r2SCAN predicts that Si4ON4 (Pmm2) has a bulk modulus B of 195 GPa.

PBE predicts that V3P3N8 (R-3m) (no spin) has a bulk modulus B of 280 GPa.